{"formula": "CdO", "sg": "Fm-3m", "case": "F substituting for O, 1 in 16", "xc": "PBE+D3", "remark": "doubtful", "substitution energy [eV]": -1.37}
{"formula": "Ba₂PCl", "sg": "R3̄m, rhombohedral", "case": "Se_Cl, site fraction 1/7", "xc": "PBEsol", "substitution energy [eV]": 1.50}
{"formula": "Pb₂TeS", "sg": "R3̄m, rhombohedral", "case": "Se_S, -1.5% biaxial strain in the (0001) plane (cubic {111}), 1 in 7 substituted", "xc": "PBEsol", "remark": "doubtful: it includes the strain energy of another functional's geometry", "substitution energy [eV]": 0.01}
{"formula": "SnSi₃", "sg": "R3m, rhombohedral", "case": "Ga_Si (next to 3 Si and 1 Sn), +3% biaxial strain in the (0001) plane (cubic {111}), 1 in 21 substituted", "xc": "LDA", "remark": "doubtful: it includes the strain energy of another functional's geometry", "substitution energy [eV]": 0.11}
{"formula": "Sn3GeO8", "sg": "C2/m", "case": "Sb substituting for Sn (site 1 of 2), 1 in 12", "xc": "r2SCAN", "remark": "doubtful", "substitution energy [eV]": 1.81}
{"formula": "antifluorite Mg₂Ge", "sg": "Fm3̄m, cubic", "case": "As_Ge, site fraction 1/8", "xc": "TPSS", "substitution energy [eV]": -0.55}
{"formula": "Mg₂SnGeO₆", "sg": "R3, rhombohedral", "case": "In_Sn, site fraction 1/4", "xc": "PBE", "substitution energy [eV]": 2.12}
{"formula": "TaAs", "sg": "I4₁md, tetragonal", "case": "Sn_As, site fraction 1/18", "xc": "SevenNet-0 (machine-learned potential)", "substitution energy [eV]": 1.62}
{"formula": "stannite-type Cu₂ZnSnS₄", "case": "In_Zn, site fraction 1/4", "xc": "PBEsol", "substitution energy [eV]": 0.97}
{"formula": "ZrOsP", "sg": "P31m, trigonal", "case": "Se_P (next to 6 Os and 3 Zr), site fraction 1/9", "xc": "r2SCAN", "substitution energy [eV]": 1.89}
{"formula": "ScInGaN₃", "sg": "P3m1, trigonal", "case": "Ge_Ga, site fraction 1/4", "xc": "PBE", "substitution energy [eV]": 1.29}
{"formula": "WCrSi₄", "sg": "C2/m, monoclinic", "case": "Mn_Cr, site fraction 1/6", "xc": "r2SCAN", "remark": "doubtful: it includes the strain energy of another functional's geometry", "substitution energy [eV]": 0.39}
{"formula": "L10 NiCu", "case": "Zn_Cu, site fraction 1/16", "xc": "r2SCAN+rVV10", "substitution energy [eV]": -0.67}
{"formula": "Au₄PbBi", "sg": "I4̄m2, tetragonal", "case": "Sb_Bi, -0.8% biaxial strain in the (001) plane, 1/4 doping", "xc": "LDA", "remark": "doubtful: it includes the strain energy of another functional's geometry", "substitution energy [eV]": 0.31}
{"formula": "Cd₅ZnSeTe₅", "sg": "P3m1, trigonal", "case": "Sb_Te (site 4 of 5), site fraction 1/15", "xc": "AM05", "remark": "doubtful: it includes the strain energy of another functional's geometry", "substitution energy [eV]": 1.59}
{"formula": "HfSnO4", "sg": "Cmmm", "case": "Bi substituting for Sn, under +1.6% of biaxial strain in the (100) plane ({110} on the underlying tetragonal axes), 1 in 4", "xc": "r2SCAN", "remark": "doubtful: it includes the strain energy of another functional's geometry", "substitution energy [eV]": 2.71}